Relaxed structures from a DFT study of the reaction N-H* + N-Ta(NH2)4* → (N)2Ta(NH2)3* + NH3 (condensation; following N-H* + TaCl5 → N-TaCl4* + HCl and then N-TaCl4* + NH3 → N-TaCl3(NH2)* + HCl and then N-TaCl3(NH2)* + NH3 → N-TaCl2(NH2)2* + HCl and then N-TaCl2(NH2)2* + NH3 → N-TaCl(NH2)3* + HCl and then N-TaCl(NH2)3* + NH3 → N-Ta(NH2)4* + HCl; the grafted Ta is bonded to one NH of the surface) on β-Si3N4(0001) with 6.0 NH2 and 6.0 NH per nm²

They can include metastable forms, forms that only their symmetry keeps from distorting, and reference structures, such as a clean host or a free molecule. Many lattices were held, and may come from another functional. Learned potentials proposed many of the starting structures, and made any amorphous part.

A slab (2 Cl, 48 H, 71 N, 45 Si and 1 Ta atoms), relaxed in r2SCAN+rVV10 with the first 60 atoms held:
167
Lattice="13.1581 0 0 -6.5791 11.3953 0 0 0 25" pbc="T T F"
H 10.907 0.976 6
H 6.859 1.361 6
H 1.971 1.461 6
H 4.328 4.775 6
H 0.28 5.159 6
H 8.55 5.26 6
H -2.251 8.573 6
H 6.859 8.958 6
H 1.971 9.058 6
H 4.546 1.866 6.36
H -0.657 2.727 6.36
H 9.268 3.005 6.359
H -2.033 5.664 6.36
H 5.922 6.525 6.36
H 2.69 6.803 6.359
H 4.546 9.463 6.36
H -0.657 10.323 6.36
H -3.89 10.602 6.359
N 8.772 0 7.197
Si 10.487 0.212 7.197
Si 7.731 1.378 7.197
Si 1.52 2.207 7.197
N -0.203 2.392 7.197
N 4.609 2.426 7.197
N 8.752 2.779 7.197
N 2.193 3.798 7.197
Si 3.908 4.011 7.197
Si 1.152 5.177 7.197
Si 8.099 6.006 7.197
N -1.97 6.225 7.197
N 6.376 6.19 7.197
N 2.173 6.577 7.197
N -4.386 7.597 7.197
Si -2.672 7.809 7.197
Si 7.731 8.975 7.197
Si 1.52 9.804 7.197
N -0.203 9.989 7.197
N 4.609 10.023 7.197
N -4.406 10.375 7.197
N 4.386 0 8.649
N 10.985 1.02 8.649
N 1.97 1.372 8.649
N 6.782 1.406 8.649
Si 5.059 1.591 8.649
Si -1.152 2.42 8.649
Si 9.251 3.586 8.649
N -2.193 3.798 8.649
N 4.406 4.818 8.649
N 0.203 5.205 8.649
N 8.549 5.171 8.649
Si -1.52 5.39 8.649
Si 5.427 6.218 8.649
Si 2.672 7.384 8.649
N 4.386 7.597 8.649
N -2.173 8.617 8.649
N 1.97 8.969 8.649
N 6.782 9.003 8.649
Si 5.059 9.188 8.649
Si -1.152 10.017 8.649
Si -3.908 11.183 8.649
Si 10.493 0.2 10.104
Si 7.739 1.388 10.102
Si 1.504 2.205 10.102
N -0.219 2.397 10.095
N 4.616 2.417 10.095
N 8.761 2.79 10.092
N 2.189 3.798 10.128
Si 3.91 3.998 10.097
Si 1.155 5.182 10.099
Si 8.091 6.007 10.102
N -1.963 6.215 10.091
N 6.364 6.186 10.09
N 2.192 6.579 10.103
N -4.386 7.6 10.13
Si -2.666 7.803 10.105
Si 7.739 8.991 10.105
Si 1.5 9.807 10.105
N -0.221 9.988 10.095
N 4.617 10.006 10.098
N -4.401 10.394 10.097
N 2.194 11.39 10.124
N 6.795 1.421 11.547
N 4.387 4.822 11.548
Si 2.701 7.435 11.512
N 4.384 0.004 11.645
N 10.995 0.997 11.556
N 1.956 1.384 11.557
Si 5.082 1.585 11.555
Si -1.167 2.403 11.557
Si 9.242 3.596 11.558
N 10.964 3.796 11.643
N 0.211 5.243 11.556
N 8.538 5.176 11.552
Si -1.524 5.388 11.552
Si 5.431 6.204 11.551
N 4.4 7.598 11.647
N -2.168 8.603 11.557
N 1.935 8.958 11.563
N 6.801 9.022 11.56
Si 5.087 9.198 11.565
Si -1.162 10.009 11.563
Si -3.912 11.202 11.562
N -0.148 2.435 12.928
N 4.574 2.461 12.933
N 8.744 2.724 12.935
N 6.433 6.22 12.929
N -2.028 6.252 12.932
N -0.16 10.016 12.937
N 4.561 10.049 12.943
N -4.409 10.335 12.948
Si 10.469 0.228 13.027
Si 7.716 1.356 13.022
Si 1.543 2.216 13.019
Si 3.913 4.019 13.009
Si 1.09 5.112 13.025
Si 8.13 6.012 13.017
N 2.197 6.56 13.014
Si -2.676 7.835 13.028
Si 7.725 8.967 13.031
Si 1.532 9.802 13.053
N 2.189 11.393 13.134
N 2.2 3.822 13.155
N -4.381 7.605 13.175
H 3.062 6.277 13.53
H 4.2 1.832 13.643
H 9.494 2.679 13.627
H -2.466 5.621 13.607
H 6.108 6.922 13.598
H -3.651 10.292 13.632
H -0.514 10.661 13.643
H -0.533 3.023 13.666
H 1.838 7.324 13.651
H 4.199 9.428 13.666
N 10.897 1.131 14.427
N 6.722 1.273 14.419
N 2.111 1.415 14.431
N 4.308 4.996 14.362
N 0.121 5.143 14.424
N 8.694 5.181 14.418
N -2.236 8.717 14.44
N 2.003 8.913 14.418
N 6.729 8.856 14.43
H 5.27 5.258 14.519
H -0.597 5.857 14.461
H 1.81 0.463 14.583
H 11.879 1.27 14.621
H 6.103 2.042 14.627
H 8.389 4.229 14.569
H -1.258 8.876 14.648
H 6.021 9.543 14.643
H 7.189 0.924 15.249
H 3.791 4.875 15.222
H 10.396 0.835 15.26
H 2.069 1.96 15.283
H 0.646 5.121 15.291
H 8.681 5.716 15.275
H -2.725 8.428 15.278
H 7.191 8.535 15.27
Ta 2.163 8.84 16.254
Cl 2.327 6.487 16.637
N 4.105 8.951 16.827
Cl 2.097 11.166 16.798
H 4.684 8.14 16.993
N 0.369 8.743 17.18
H 4.513 9.768 17.258
H -0.129 9.544 17.541
H -0.015 7.89 17.561

A slab (2 Cl, 48 H, 71 N, 45 Si and 1 Ta atoms), relaxed in r2SCAN+rVV10 with the first 60 atoms held:
167
Lattice="13.1581 0 0 -6.5791 11.3953 0 0 0 25" pbc="T T F"
H 10.907 0.976 6
H 6.859 1.361 6
H 1.971 1.461 6
H 4.328 4.775 6
H 0.28 5.159 6
H 8.55 5.26 6
H -2.251 8.573 6
H 6.859 8.958 6
H 1.971 9.058 6
H 4.546 1.866 6.36
H -0.657 2.727 6.36
H 9.268 3.005 6.359
H -2.033 5.664 6.36
H 5.922 6.525 6.36
H 2.69 6.803 6.359
H 4.546 9.463 6.36
H -0.657 10.323 6.36
H -3.89 10.602 6.359
N 8.772 0 7.197
Si 10.487 0.212 7.197
Si 7.731 1.378 7.197
Si 1.52 2.207 7.197
N -0.203 2.392 7.197
N 4.609 2.426 7.197
N 8.752 2.779 7.197
N 2.193 3.798 7.197
Si 3.908 4.011 7.197
Si 1.152 5.177 7.197
Si 8.099 6.006 7.197
N -1.97 6.225 7.197
N 6.376 6.19 7.197
N 2.173 6.577 7.197
N -4.386 7.597 7.197
Si -2.672 7.809 7.197
Si 7.731 8.975 7.197
Si 1.52 9.804 7.197
N -0.203 9.989 7.197
N 4.609 10.023 7.197
N -4.406 10.375 7.197
N 4.386 0 8.649
N 10.985 1.02 8.649
N 1.97 1.372 8.649
N 6.782 1.406 8.649
Si 5.059 1.591 8.649
Si -1.152 2.42 8.649
Si 9.251 3.586 8.649
N -2.193 3.798 8.649
N 4.406 4.818 8.649
N 0.203 5.205 8.649
N 8.549 5.171 8.649
Si -1.52 5.39 8.649
Si 5.427 6.218 8.649
Si 2.672 7.384 8.649
N 4.386 7.597 8.649
N -2.173 8.617 8.649
N 1.97 8.969 8.649
N 6.782 9.003 8.649
Si 5.059 9.188 8.649
Si -1.152 10.017 8.649
Si -3.908 11.183 8.649
Si 10.493 0.2 10.105
Si 7.739 1.388 10.104
Si 1.503 2.207 10.101
N -0.22 2.399 10.096
N 4.618 2.417 10.096
N 8.763 2.789 10.093
N 2.189 3.8 10.128
Si 3.911 3.998 10.098
Si 1.154 5.183 10.101
Si 8.092 6.006 10.102
N -1.96 6.214 10.093
N 6.365 6.185 10.089
N 2.193 6.578 10.1
N -4.384 7.598 10.127
Si -2.665 7.801 10.103
Si 7.74 8.989 10.104
Si 1.499 9.807 10.102
N -0.222 9.99 10.092
N 4.616 10.007 10.098
N -4.402 10.394 10.095
N 2.194 11.39 10.125
Si 2.705 7.432 11.508
N 4.379 0.008 11.641
N 10.993 0.999 11.557
N 1.954 1.388 11.556
N 6.798 1.418 11.553
Si 5.084 1.588 11.557
Si -1.167 2.406 11.559
Si 9.243 3.596 11.56
N -2.193 3.8 11.647
N 4.392 4.817 11.551
N 0.215 5.247 11.565
N 8.537 5.174 11.553
Si -1.52 5.391 11.559
Si 5.432 6.201 11.55
N 4.404 7.597 11.638
N -2.166 8.603 11.553
N 1.931 8.954 11.558
N 6.802 9.017 11.557
Si 5.09 9.194 11.563
Si -1.17 10.015 11.554
Si -3.918 11.205 11.559
N -0.146 2.444 12.929
N 4.59 2.46 12.942
N 8.747 2.721 12.939
N 6.43 6.219 12.93
N -2.023 6.257 12.941
N -0.17 10.042 12.929
N 4.561 10.046 12.937
N -4.42 10.339 12.941
Si 10.473 0.223 13.028
Si 7.724 1.352 13.028
Si 1.544 2.219 13.021
Si 3.921 4.017 13.018
Si 1.112 5.122 13.028
Si 8.125 6.01 13.018
N 2.222 6.554 13.002
Si -2.685 7.838 13.022
Si 7.722 8.967 13.033
Si 1.518 9.803 13.038
N 2.194 11.383 13.14
N 2.208 3.82 13.153
N -4.385 7.602 13.171
H 3.091 6.267 13.51
H 9.496 2.676 13.633
H -2.477 5.628 13.609
H 6.102 6.92 13.598
H -3.668 10.305 13.63
H -0.492 10.742 13.6
H 4.217 1.832 13.655
H -0.532 3.029 13.668
H 1.88 7.336 13.652
H 4.29 9.437 13.707
N 10.903 1.13 14.428
N 6.755 1.242 14.442
N 2.107 1.414 14.432
N 4.303 4.994 14.369
N 0.167 5.181 14.445
N 8.695 5.182 14.418
N -2.256 8.746 14.413
N 1.898 8.842 14.39
N 6.736 8.859 14.431
H 5.254 5.284 14.541
H -0.584 5.86 14.461
H 1.782 0.469 14.591
H 11.895 1.273 14.571
H 8.389 4.23 14.568
H -1.317 9.085 14.561
H 6.148 2.003 14.707
H 6.063 9.564 14.695
H 7.214 0.809 15.239
H 3.767 4.919 15.223
H 10.509 0.711 15.266
H 2.065 1.964 15.281
H 0.685 5.177 15.317
H 8.668 5.718 15.275
H 7.161 8.456 15.255
H -2.755 8.571 15.272
H -0.508 7.817 15.972
Ta 1.968 8.848 16.218
N 0.116 8.258 16.635
Cl 4.22 9.74 16.604
Cl 2.871 6.711 16.889
N 1.459 10.636 16.998
H 0.515 10.866 17.276
H 2.124 11.306 17.358
H -0.27 8.183 17.569

A slab (1 Cl, 50 H, 72 N, 45 Si and 1 Ta atoms), relaxed in r2SCAN+rVV10 with the first 60 atoms held:
169
Lattice="13.1581 0 0 -6.5791 11.3953 0 0 0 25" pbc="T T F"
H 10.907 0.976 6
H 6.859 1.361 6
H 1.971 1.461 6
H 4.328 4.775 6
H 0.28 5.159 6
H 8.55 5.26 6
H -2.251 8.573 6
H 6.859 8.958 6
H 1.971 9.058 6
H 4.546 1.866 6.36
H -0.657 2.727 6.36
H 9.268 3.005 6.359
H -2.033 5.664 6.36
H 5.922 6.525 6.36
H 2.69 6.803 6.359
H 4.546 9.463 6.36
H -0.657 10.323 6.36
H -3.89 10.602 6.359
N 8.772 0 7.197
Si 10.487 0.212 7.197
Si 7.731 1.378 7.197
Si 1.52 2.207 7.197
N -0.203 2.392 7.197
N 4.609 2.426 7.197
N 8.752 2.779 7.197
N 2.193 3.798 7.197
Si 3.908 4.011 7.197
Si 1.152 5.177 7.197
Si 8.099 6.006 7.197
N -1.97 6.225 7.197
N 6.376 6.19 7.197
N 2.173 6.577 7.197
N -4.386 7.597 7.197
Si -2.672 7.809 7.197
Si 7.731 8.975 7.197
Si 1.52 9.804 7.197
N -0.203 9.989 7.197
N 4.609 10.023 7.197
N -4.406 10.375 7.197
N 4.386 0 8.649
N 10.985 1.02 8.649
N 1.97 1.372 8.649
N 6.782 1.406 8.649
Si 5.059 1.591 8.649
Si -1.152 2.42 8.649
Si 9.251 3.586 8.649
N -2.193 3.798 8.649
N 4.406 4.818 8.649
N 0.203 5.205 8.649
N 8.549 5.171 8.649
Si -1.52 5.39 8.649
Si 5.427 6.218 8.649
Si 2.672 7.384 8.649
N 4.386 7.597 8.649
N -2.173 8.617 8.649
N 1.97 8.969 8.649
N 6.782 9.003 8.649
Si 5.059 9.188 8.649
Si -1.152 10.017 8.649
Si -3.908 11.183 8.649
N 8.772 -0.001 10.132
Si 10.494 0.2 10.104
Si 7.739 1.391 10.102
Si 1.504 2.209 10.102
N -0.22 2.39 10.096
N 4.618 2.415 10.094
N 8.761 2.792 10.095
N 2.192 3.8 10.13
Si 3.913 3.999 10.102
Si 1.158 5.189 10.103
Si 8.086 6.006 10.102
N -1.962 6.211 10.094
N 6.361 6.189 10.094
N 2.182 6.59 10.095
N -4.386 7.597 10.131
Si -2.666 7.796 10.1
Si 7.738 8.989 10.103
Si 1.505 9.805 10.099
N -0.219 9.989 10.092
N 4.617 10.008 10.098
N -4.399 10.391 10.094
Si -1.172 10.01 11.546
N 4.384 0.006 11.639
N 10.99 0.997 11.561
N 1.951 1.381 11.556
N 6.797 1.424 11.555
Si 5.078 1.591 11.555
Si -1.163 2.404 11.56
Si 9.246 3.601 11.558
N -2.192 3.796 11.646
N 4.41 4.802 11.555
N 0.217 5.226 11.559
N 8.531 5.174 11.556
Si -1.505 5.383 11.555
Si 5.419 6.204 11.555
Si 2.674 7.4 11.552
N 4.39 7.595 11.645
N -2.167 8.6 11.553
N 1.947 8.97 11.556
N 6.799 9.021 11.559
Si 5.08 9.183 11.558
Si -3.913 11.204 11.554
N -0.157 2.424 12.939
N 4.568 2.455 12.938
N 8.755 2.727 12.941
N -2.021 6.248 12.933
N 6.423 6.22 12.937
N -0.166 10.041 12.924
N 4.551 10.044 12.937
N -4.398 10.326 12.934
Si 10.479 0.228 13.031
Si 7.722 1.37 13.022
Si 1.537 2.213 13.021
Si 3.902 4.024 13.021
Si 1.144 5.161 13.022
Si 8.118 6.009 13.019
N 2.191 6.527 12.95
Si -2.684 7.822 13.013
Si 7.729 8.967 13.025
Si 1.523 9.831 12.998
N 8.77 0.003 13.181
N 2.196 3.803 13.179
N -4.385 7.599 13.178
H 4.159 1.821 13.626
H 9.512 2.673 13.626
H -0.502 3.088 13.633
H -2.445 5.617 13.616
H 2.988 6.406 13.584
H 6.083 6.906 13.613
H -3.653 10.304 13.63
H -0.506 10.736 13.59
H 4.28 9.414 13.687
H 1.745 7.904 14.183
N 10.906 1.116 14.441
N 6.719 1.286 14.424
N 2.102 1.382 14.427
N 4.326 4.942 14.414
N 0.146 5.114 14.429
N 8.682 5.18 14.425
N -2.208 8.707 14.425
N 1.88 8.905 14.43
N 6.749 8.895 14.428
H -0.534 5.858 14.521
H -1.206 8.798 14.54
H 1.768 0.438 14.571
H 11.887 1.32 14.575
H 6.074 2.043 14.6
H 8.375 4.225 14.558
H 5.289 5.196 14.576
H 6.071 9.607 14.65
H 10.487 0.723 15.281
H 7.19 0.974 15.265
H 2.038 1.926 15.278
H 3.837 4.724 15.272
H 0.666 5.001 15.291
H 8.616 5.713 15.282
H -2.63 8.353 15.275
H 7.146 8.491 15.263
H -0.415 10.218 15.848
Ta 2.056 9.221 16.331
Cl 4.305 8.355 16.64
N 0.279 10.075 16.573
N 2.883 10.934 16.998
H 8.939 0.373 17.225
N 1.526 7.642 17.422
H -0.062 10.475 17.439
H 3.796 10.954 17.431
H 2.193 7.009 17.841
H 0.591 7.484 17.769

A slab (1 Cl, 50 H, 72 N, 45 Si and 1 Ta atoms), relaxed in r2SCAN+rVV10 with the first 60 atoms held:
169
Lattice="13.1581 0 0 -6.5791 11.3953 0 0 0 25" pbc="T T F"
H 10.907 0.976 6
H 6.859 1.361 6
H 1.971 1.461 6
H 4.328 4.775 6
H 0.28 5.159 6
H 8.55 5.26 6
H -2.251 8.573 6
H 6.859 8.958 6
H 1.971 9.058 6
H 4.546 1.866 6.36
H -0.657 2.727 6.36
H 9.268 3.005 6.359
H -2.033 5.664 6.36
H 5.922 6.525 6.36
H 2.69 6.803 6.359
H 4.546 9.463 6.36
H -0.657 10.323 6.36
H -3.89 10.602 6.359
N 8.772 0 7.197
Si 10.487 0.212 7.197
Si 7.731 1.378 7.197
Si 1.52 2.207 7.197
N -0.203 2.392 7.197
N 4.609 2.426 7.197
N 8.752 2.779 7.197
N 2.193 3.798 7.197
Si 3.908 4.011 7.197
Si 1.152 5.177 7.197
Si 8.099 6.006 7.197
N -1.97 6.225 7.197
N 6.376 6.19 7.197
N 2.173 6.577 7.197
N -4.386 7.597 7.197
Si -2.672 7.809 7.197
Si 7.731 8.975 7.197
Si 1.52 9.804 7.197
N -0.203 9.989 7.197
N 4.609 10.023 7.197
N -4.406 10.375 7.197
N 4.386 0 8.649
N 10.985 1.02 8.649
N 1.97 1.372 8.649
N 6.782 1.406 8.649
Si 5.059 1.591 8.649
Si -1.152 2.42 8.649
Si 9.251 3.586 8.649
N -2.193 3.798 8.649
N 4.406 4.818 8.649
N 0.203 5.205 8.649
N 8.549 5.171 8.649
Si -1.52 5.39 8.649
Si 5.427 6.218 8.649
Si 2.672 7.384 8.649
N 4.386 7.597 8.649
N -2.173 8.617 8.649
N 1.97 8.969 8.649
N 6.782 9.003 8.649
Si 5.059 9.188 8.649
Si -1.152 10.017 8.649
Si -3.908 11.183 8.649
Si 10.493 0.201 10.102
Si 7.737 1.387 10.104
Si 1.503 2.207 10.103
N -0.222 2.392 10.098
N 4.618 2.412 10.096
N 8.761 2.79 10.094
N 2.192 3.797 10.13
Si 3.914 3.996 10.101
Si 1.159 5.188 10.102
Si 8.087 6.01 10.099
N -1.961 6.213 10.095
N 6.362 6.188 10.092
N 2.183 6.589 10.093
N -4.386 7.6 10.125
Si -2.665 7.799 10.102
Si 7.74 8.989 10.101
Si 1.505 9.803 10.101
N -0.219 9.989 10.095
N 4.618 10.01 10.095
N -4.401 10.393 10.095
N 2.194 11.393 10.132
Si 9.245 3.608 11.548
Si 2.677 7.4 11.546
N 4.382 0.003 11.646
N 10.988 1 11.56
N 1.945 1.377 11.56
N 6.798 1.415 11.557
Si 5.08 1.586 11.558
Si -1.167 2.408 11.561
N 4.41 4.799 11.554
N 0.218 5.227 11.559
N 8.539 5.183 11.55
Si -1.504 5.39 11.557
Si 5.42 6.2 11.553
N 4.393 7.594 11.643
N -2.173 8.602 11.553
N 1.949 8.969 11.557
N 6.798 9.015 11.556
Si 5.081 9.182 11.551
Si -1.17 10.007 11.553
Si -3.916 11.201 11.559
N -2.194 3.801 11.652
N -0.162 2.435 12.947
N 4.571 2.452 12.941
N 8.726 2.736 12.922
N 6.426 6.211 12.934
N -2.011 6.261 12.935
N 2.21 6.517 12.944
N -0.164 10.019 12.931
N 4.563 10.049 12.928
N -4.409 10.325 12.941
Si 10.467 0.219 13.023
Si 7.71 1.366 13.037
Si 1.536 2.213 13.023
Si 3.901 4.018 13.018
Si 1.146 5.167 13.022
Si 8.121 6.01 13.014
Si -2.678 7.832 13.024
Si 7.724 8.96 13.021
Si 1.523 9.821 13.011
N 8.765 0.004 13.177
N 2.194 3.803 13.178
N -4.384 7.598 13.177
H 4.161 1.819 13.629
H -0.476 3.152 13.605
H -2.37 5.629 13.648
H 3.022 6.361 13.553
H 6.087 6.893 13.614
H -3.65 10.278 13.624
H -0.537 10.641 13.646
H 9.358 2.897 13.697
H 4.263 9.421 13.669
H 1.982 7.896 14.114
N 2.1 1.382 14.426
N 4.327 4.945 14.409
N 0.151 5.116 14.432
N 8.656 5.172 14.436
N -2.252 8.735 14.429
N 1.985 8.898 14.403
N 6.727 8.874 14.43
N 10.995 0.928 14.508
N 6.776 1.317 14.464
H 11.904 1.379 14.48
H 1.786 0.431 14.563
H 5.299 5.169 14.568
H -0.455 5.913 14.584
H -1.267 8.849 14.633
H 6.087 9.63 14.63
H 6.05 1.984 14.667
H 8.19 4.301 14.654
H 10.336 1.484 15.035
H 7.076 0.751 15.25
H 2.039 1.918 15.283
H 3.835 4.728 15.265
H 0.681 4.943 15.278
H 8.701 5.762 15.257
H -2.721 8.418 15.269
H 7.214 8.585 15.268
H 4.197 10.714 15.76
Ta 2.126 9.115 16.321
N 3.858 10.038 16.459
Cl 0.035 7.991 16.938
N 1.15 10.753 16.976
H 8.209 0.181 17.315
N 2.922 7.538 17.26
H 4.394 10.141 17.313
H 3.918 7.41 17.374
H 0.217 10.701 17.365
H 2.396 6.856 17.786

A slab (1 Cl, 50 H, 72 N, 45 Si and 1 Ta atoms), relaxed in r2SCAN+rVV10 with the first 60 atoms held:
169
Lattice="13.1581 0 0 -6.5791 11.3953 0 0 0 25" pbc="T T F"
H 10.907 0.976 6
H 6.859 1.361 6
H 1.971 1.461 6
H 4.328 4.775 6
H 0.28 5.159 6
H 8.55 5.26 6
H -2.251 8.573 6
H 6.859 8.958 6
H 1.971 9.058 6
H 4.546 1.866 6.36
H -0.657 2.727 6.36
H 9.268 3.005 6.359
H -2.033 5.664 6.36
H 5.922 6.525 6.36
H 2.69 6.803 6.359
H 4.546 9.463 6.36
H -0.657 10.323 6.36
H -3.89 10.602 6.359
N 8.772 0 7.197
Si 10.487 0.212 7.197
Si 7.731 1.378 7.197
Si 1.52 2.207 7.197
N -0.203 2.392 7.197
N 4.609 2.426 7.197
N 8.752 2.779 7.197
N 2.193 3.798 7.197
Si 3.908 4.011 7.197
Si 1.152 5.177 7.197
Si 8.099 6.006 7.197
N -1.97 6.225 7.197
N 6.376 6.19 7.197
N 2.173 6.577 7.197
N -4.386 7.597 7.197
Si -2.672 7.809 7.197
Si 7.731 8.975 7.197
Si 1.52 9.804 7.197
N -0.203 9.989 7.197
N 4.609 10.023 7.197
N -4.406 10.375 7.197
N 4.386 0 8.649
N 10.985 1.02 8.649
N 1.97 1.372 8.649
N 6.782 1.406 8.649
Si 5.059 1.591 8.649
Si -1.152 2.42 8.649
Si 9.251 3.586 8.649
N -2.193 3.798 8.649
N 4.406 4.818 8.649
N 0.203 5.205 8.649
N 8.549 5.171 8.649
Si -1.52 5.39 8.649
Si 5.427 6.218 8.649
Si 2.672 7.384 8.649
N 4.386 7.597 8.649
N -2.173 8.617 8.649
N 1.97 8.969 8.649
N 6.782 9.003 8.649
Si 5.059 9.188 8.649
Si -1.152 10.017 8.649
Si -3.908 11.183 8.649
Si 10.493 0.2 10.103
Si 7.739 1.39 10.102
Si 1.504 2.211 10.1
N -0.22 2.392 10.094
N 4.617 2.414 10.094
N 8.761 2.791 10.095
N 2.193 3.801 10.13
Si 3.914 3.999 10.101
Si 1.159 5.19 10.102
Si 8.088 6.006 10.103
N -1.959 6.212 10.094
N 6.363 6.189 10.092
N 2.185 6.589 10.093
N -4.383 7.597 10.131
Si -2.662 7.798 10.104
Si 7.738 8.985 10.103
Si 1.503 9.803 10.101
N -0.221 9.991 10.094
N 4.617 10.008 10.099
N -4.402 10.39 10.094
N 2.192 11.392 10.131
Si 2.678 7.398 11.548
Si -1.174 10.013 11.549
Si -3.919 11.208 11.548
N 4.378 0.008 11.643
N 10.988 1 11.557
N 1.952 1.386 11.554
N 6.797 1.421 11.556
Si 5.079 1.591 11.555
Si -1.166 2.406 11.556
Si 9.247 3.601 11.558
N -2.192 3.798 11.644
N 4.412 4.799 11.555
N 0.22 5.227 11.559
N 8.533 5.175 11.555
Si -1.504 5.384 11.554
Si 5.423 6.202 11.554
N 4.393 7.595 11.645
N -2.163 8.599 11.56
N 1.936 8.961 11.56
N 6.799 9.012 11.558
Si 5.081 9.184 11.561
N -0.157 2.43 12.934
N 4.572 2.453 12.941
N 8.752 2.728 12.94
N 6.428 6.214 12.934
N -2.014 6.251 12.93
N 2.212 6.514 12.947
N -0.175 10.065 12.935
N 4.561 10.051 12.937
N -4.425 10.334 12.927
Si 10.476 0.229 13.028
Si 7.725 1.369 13.024
Si 1.535 2.216 13.018
Si 3.906 4.021 13.02
Si 1.147 5.162 13.021
Si 8.124 6.005 13.022
Si -2.68 7.818 13.028
Si 7.722 8.958 13.027
Si 1.516 9.823 13.007
N 2.199 3.802 13.183
N -4.384 7.598 13.182
N 2.19 11.391 13.171
H 4.181 1.819 13.637
H 9.506 2.677 13.63
H -0.504 3.096 13.625
H -2.408 5.62 13.629
H 3.023 6.362 13.556
H 6.083 6.891 13.616
H -0.456 10.829 13.557
H 4.306 9.439 13.708
H -3.73 10.414 13.662
H 1.921 7.873 14.102
N 10.903 1.141 14.425
N 6.737 1.263 14.432
N 2.079 1.377 14.433
N 4.336 4.943 14.412
N 0.148 5.119 14.427
N 8.685 5.181 14.427
N 1.901 8.871 14.411
N 6.752 8.884 14.441
H -1.375 9.239 14.378
H 11.89 1.342 14.533
H -0.509 5.88 14.546
N -2.157 8.601 14.476
H 1.655 0.475 14.607
H 6.104 2.021 14.642
H 8.384 4.232 14.594
H 5.309 5.162 14.573
H 6.091 9.604 14.695
H -2.861 8.956 15.107
H 10.544 0.719 15.275
H 7.222 0.913 15.253
H 2.038 1.949 15.269
H 3.841 4.735 15.268
H 0.66 4.953 15.285
H 8.716 5.728 15.276
H 7.167 8.468 15.262
H -0.597 8.222 15.958
Ta 1.938 9.049 16.332
Cl 4.255 9.811 16.643
N 0.092 8.454 16.674
N 1.525 10.883 17.05
N 2.62 7.417 17.265
H 8.807 0.107 17.43
H 0.604 11.142 17.376
H 2.032 6.658 17.575
H 3.559 7.334 17.629
H -0.322 8.341 17.592
